DFT results

| crystal | symmetry | system | theory | remark | result | lab value |
|---|---|---|---|---|---|---|
| Au2CrV4Nb(210) | P-4m2, #115 | - | r2SCAN meta-GGA | - | surface formation energy 2.27 J m⁻² | - |
| Sb2B3N3Te3 | P321, #150 | - | r²SCAN+rVV10 | - | shear modulus μ 28 GPa; tensile modulus 72 GPa | - |
| FeCoF6 | P6/m, #175 | - | r²SCAN+U | - | net magnetization μ₀M with unconstrained spin directions 0.00 T; resultant moment per magnetic site with spin orientations relaxed 0.00 Bohr magnetons | - |
| Ta2CoS6 | P-1, #2 | - | r²SCAN+rVV10 | - | density 5.77 g/cm³; E_compound − E_competing phases 36 meV/atom; cohesive energy per atom 5.40 eV per atom | - |
| Cr5VTa2Ti | Imm2, #44 | - | r2SCAN meta-GGA | - | shear modulus μ 94 GPa; tensile modulus 248 GPa | - |
| GeS2 | I-4, #82 | - | DD-r²SCANH with spin-orbit coupling | - | computed bandgap 4.89 eV | GeS2 (phase not stated): band gap 3.4 eV |
| VAl2Cd4Li5S12 | Pm, #6 | - | HSE06 hybrid DFT | - | computed bandgap 1.99 eV | - |
| ZrGeSiO6 | P312 | (11-22) surface | r2SCAN meta-GGA | - | surface formation energy 1.51 J m⁻² | - |
| GeSb2Se5 | P21/m | no spin | r²SCAN+rVV10 | - | atomic volume 28.3 Å³ per atom | - |
| Er2TiS5 | P21/m | - | r²SCAN+rVV10 | 4f levels left out | computed bandgap 0.48 eV | - |
| CoWN2 | P63/mmc | - | the learned potential PET-OMATPES, at its own relaxed structure and not DFT's | - | volume after relaxation with a machine learning potential 9.87 Å³ per atom; MLIP formation energy (MLIP-relaxed structures) -0.167 eV per atom; ΔE_MLIP vs. competing phases (all phases MLIP-relaxed) 146 meV/atom | - |
| Li2V(PO4)F2 | Pnma | element: Li | HSE06 hybrid DFT | - | average binding energy of lithium to the host lattice 4.44 eV; average potential vs. Li metal for complete Li removal 4.44 V; (V_filled − V_empty)/V_empty for Li insertion -8.3 %; ΔE vs. competing phases (all Li extracted) 121 meV/atom; computed bandgap after full lithium extraction 3.10 eV; cathode specific energy vs. Li metal 1204 Wh/kg | - |
| Sc3VCr2CH | Fd-3m | - | r2SCAN meta-GGA | - | enthalpy of formation -0.13 eV per atom | - |
| Bi8Rh7Ti8 | F-43m, #216 | - | r²SCAN+rVV10 | - | atomic volume 20.4 Å³ per atom | - |
| WIn2N2 | Pmm2, #25 | - | r²SCAN+rVV10 | - | enthalpy of formation -0.30 eV per atom | - |
| RuMnCa2O6(010) | P21/c, #14 | - | r2SCAN meta-GGA | - | surface formation energy 1.35 J m⁻² | - |
| MnSrN | Cmcm, #63 | - | r2SCAN meta-GGA | - | shear modulus μ 24 GPa; tensile modulus 62 GPa | - |
| LaLi6As3(0001) | R-3m, #166 | - | r2SCAN meta-GGA | - | surface formation energy 0.55 J m⁻² | - |
| Hf6O14 | P-1, #2 | - | r²SCAN+rVV10 | - | maximum local magnetic moment 0.59 Bohr magnetons; volume magnetization μ_0M 0.00 T; energy advantage of parallel spin alignment over the best alternative arrangement -6 meV per magnetic atom | - |
| Ga2Ni3As(011) | Pmn21, #31 | non-spin-polarized | r2SCAN meta-GGA | - | surface formation energy 1.47 J m⁻² | - |
| Ta5C3 | P2/m, #10 | - | r2SCAN meta-GGA | - | density 14.84 g/cm³; E_compound − E_competing phases 9 meV/atom; cohesive energy per atom 8.52 eV per atom; DOS(E_F) 0.23 per eV per atom | - |
| RuCrSr2O6 | P4/mcc, #124 | - | r²SCAN+U | - | net spin moment 0.00 μ_B/atom | - |
| Bi2Nb4O13 | C2 | - | r²SCAN+rVV10 | - | density 6.36 g/cm³; cohesive energy per atom 6.18 eV per atom | - |
| Rb3Li2I5 | Pnma | - | r2SCAN meta-GGA | - | computed bandgap 4.13 eV | - |